We ran HLE17 on Ba3ZnP2O in P4/mmm (at 4.5 GPa) and found that its computed smallest direct gap is 1.312 eV. We ran WC on TiRhCoTl in F-43m and found that its net magnetic moment is 0.25 μB/atom.